Computed values

A15 V3Sb, (211) surface plane, V-terminated, with VSb beneath | r2SCAN meta-GGA | surface energy per unit area 2.16 J/m2
Hg2P3Cl in C2/c, O on Cl's site | r²SCAN with HSE06 band edges | zero-phonon line for electron capture in charge state 0 1.04 eV | structural relaxation energy after a defect of charge 0 captures an electron 0.34 eV | mean energy of the phonons coupled to electron capture by a center of charge 0 20 meV | classical barrier for nonradiative electron capture in the 0 charge state 0.37 eV | emission peak energy for radiative electron capture in charge state 0 0.70 eV | PL FWHM (300 K, electron capture, initial charge 0) 0.32 eV
tetragonal DyBi2O4Br in P4/mmm, No. 123, (001) surface plane, terminated by a half-occupied layer of Br, with Bi beneath, from the bulk band edges | r2SCAN meta-GGA (remark: 4f levels left out) | IP 6.99 eV
trigonal Ge2Te3 in P-31m, No. 162, (10-11) surface plane, Te-terminated, with Ge beneath | r²SCAN+rVV10 | work function φ 5.06 eV
tetragonal VO(PO4) in P4/n, No. 85, oxygen self-interstitial (O_i) | r²SCAN+rVV10 with HSE06 band edges (remark: further charges may be stable) | zero-phonon line for electron capture in charge state +2 1.67 eV | structural relaxation energy after a defect of charge +2 captures an electron 0.24 eV | mean energy of the phonons coupled to electron capture by a center of charge +2 119 meV | classical barrier for nonradiative electron capture in the +2 charge state 2.12 eV | emission peak energy for radiative electron capture in charge state +2 1.43 eV | PL FWHM (300 K, electron capture, initial charge +2) 0.40 eV
triclinic Ca4HfN4 in P-1, No. 2, (2-21) surface plane, terminated by CaN (out of Ca4HfN4), with Ca3HfN3 (out of Ca4HfN4) and Ca4HfN4 beneath, from the bulk band edges | r2SCAN meta-GGA | IP 3.05 eV
tetragonal AgHg2GaS4 in I-42m, No. 121, gallium vacancy (V_Ga) | r²SCAN with HSE06 band edges (remark: further charges may be stable) | ZPL energy for hole capture by the +2 charge state 0.70 eV | relaxation energy for hole capture in charge state +2 0.69 eV
tetragonal CaBiCr2O8 in I-4m2, No. 119, (101) surface plane, Bi-terminated, with 2 O beneath and, on the other side, Ca-terminated, with 2 O beneath | r2SCAN meta-GGA | surface energy γ̄ (mean of top and bottom surfaces) 0.52 J/m2 | half the trace of the mean surface stress tensor (tensile positive) -0.1 N/m
monoclinic Ba2Ca(BO3)2 in C2/m, No. 12, oxygen vacancy (V_O), lattice site 8j, frac. coords. 0.02 0.28 0.27, grown under conditions where the defect forms most readily | r²SCAN with HSE06 band edges | formation energy with the Fermi level at midgap 1.09 eV
β-Si3N4 in P63/m, Si on N's site next to Si on N's site | HSE06 hybrid DFT (remark: Si_N–Si_N(-4) may not be converged; some electrons of Si_N–Si_N(-4) may be the host's own) | pairing energy (Si_N′ + Si_N′ + 2 e⁻ -> (Si_N–Si_N)′′′′, isolated defects minus complex) 0.96 eV
rhombohedral Ba3ZnPtO6 in R-3c, No. 167, oxygen vacancy (V_O) | r²SCAN with HSE06 band edges (remark: further charges may be stable) | unpaired electron number in the q = +2 state 0.00 | unpaired electron number in the q = +1 state 1 | unpaired electron number in the q = 0 state 0.00
monoclinic Ag2Al2Te3Se in C2, No. 5, selenium vacancy (V_Se) | r²SCAN+rVV10 with HSE06 band edges | (2+/0) transition level above the valence band 0.20 eV | (2+/0) transition level below the conduction band 1.87 eV | (0/-) acceptor level above the valence band 1.47 eV | (0/-) acceptor level below the conduction band 0.59 eV | (-/2-) double acceptor level above the valence band 1.91 eV | (-/2-) double acceptor level below the conduction band 0.15 eV
LiAlSi2O6 in C2/c, P on Si's site | r²SCAN with HSE06 band edges | (+/-) transition level above the valence band 5.73 eV | (+/-) transition level below the conduction band 1.81 eV
Sr2YAlTe5 in Cmc21, self-trapped hole | r²SCAN+rVV10 (remark: no self-trapped carrier was found) | E_trap 0.00 eV
La3NiAlS7 in P63, neutral S vacancy, site 6c at 0.09 0.22 0.56, S-rich | r2SCAN meta-GGA | formation enthalpy 2.89 eV
B-type Y2O3, yttrium self-interstitial (Y_i) | r²SCAN with HSE06 band edges | PL FWHM (300 K, hole capture, initial charge +2) 0.55 eV